Computed values

According to r2SCAN meta-GGA, RbMnCrS<sub>2</sub> (No. 131) has a largest atomic moment of 3.83 μB and a magnetisation of 0.00 T.
At the r2SCAN meta-GGA level, ThPt2Al2 (P4/nmm) shows a largest atomic moment of 0.08 μB, a magnetisation of 0.03 T, a size of the spin polarisation at Fermi level of 4 % and a lead of parallel spins over the best other order of 4.8 meV per magnetic atom.
According to r2SCAN meta-GGA, LiCa<sub>3</sub>RuO<sub>6</sub> (No. 167) has a largest atomic moment of 1.54 μB, a magnetisation of 0.00 T and a lead of parallel spins over the best other order of -38 meV per magnetic atom.
According to r2SCAN meta-GGA, Ba2TaMoO6 (Pmma) has a largest atomic moment of 1.26 μB, a magnetisation of 0.00 T and a lead of parallel spins over the best other order of -345 meV per magnetic atom.
At the r²SCAN+U level, Cs<sub>3</sub>VCl<sub>2</sub>F<sub>4</sub> (No. 123) shows a largest atomic moment of 1.50 μB, a magnetisation of 0.00 T and a lead of parallel spins over the best other order of -10.4 meV per magnetic atom.
At the r²SCAN+U level, K<sub>2</sub>Ni<sub>3</sub>F<sub>9</sub> (No. 164) shows a largest atomic moment of 1.60 μB, a magnetisation of 0.32 T, a size of the spin polarisation at Fermi level of 100 % and a lead of parallel spins over the best other order of 37.2 meV per magnetic atom.
According to r²SCAN+U, Li5Ni2F12 (P312) has a largest atomic moment of 2.24 μB and a magnetisation of 0.20 T.
According to r2SCAN meta-GGA, K<sub>2</sub>FeIO<sub>6</sub> (No. 166) has a largest atomic moment of 3.77 μB, a magnetisation of 0.00 T and a lead of parallel spins over the best other order of -73.7 meV per magnetic atom.
At the r²SCAN+U level, Ca<sub>2</sub>FeZrO<sub>6</sub> (No. 14) (remark: the magnetic order is undecided) shows a largest atomic moment of 3.47 μB, a magnetisation of 0.39 T, a size of the spin polarisation at Fermi level of 100 % and a lead of parallel spins over the best other order of 3.9 meV per magnetic atom.
According to r2SCAN meta-GGA, RuV2O6 (P21) has a largest atomic moment of 0.65 μB, a magnetisation of 0.00 T, a size of the spin polarisation at Fermi level of 100 % and a lead of parallel spins over the best other order of -231 meV per magnetic atom.
According to r²SCAN+rVV10, GdHg<sub>2</sub> (No. 191) (remark: the magnetic order is undecided) has a largest atomic moment of 7.31 μB, a magnetisation of 1.25 T, a size of the spin polarisation at Fermi level of 24 % and a lead of parallel spins over the best other order of 0.0 meV per magnetic atom.
According to r²SCAN+rVV10, Ni<sub>4</sub>MnS<sub>4</sub> (No. 111) has a largest atomic moment of 3.49 μB, a magnetisation of 0.08 T, a size of the spin polarisation at Fermi level of 99 % and a lead of parallel spins over the best other order of 77 meV per magnetic atom.
According to r²SCAN+U, Rb<sub>2</sub>HgMnCl<sub>6</sub> (No. 225) has a largest atomic moment of 4.45 μB, a magnetisation of 0.00 T and a lead of parallel spins over the best other order of -22 meV per magnetic atom.
At the r²SCAN+U+rVV10 level, Cr(OH)2F·H2O (P21) shows a largest atomic moment of 2.42 μB, a magnetisation of 0.00 T and a lead of parallel spins over the best other order of -17 meV per magnetic atom.
According to DFT (PBE), AlMoF<sub>6</sub> (No. 225) has a largest atomic moment of 1.71 μB, a magnetisation of 0.00 T and a lead of parallel spins over the best other order of -3 meV per magnetic atom.
According to DFT (PBE), Hg<sub>3</sub>Ni<sub>2</sub>Te<sub>2</sub>Cl<sub>6</sub> (No. 164) has a largest atomic moment of 1.48 μB, a magnetisation of 0.00 T and a lead of parallel spins over the best other order of -1 meV per magnetic atom.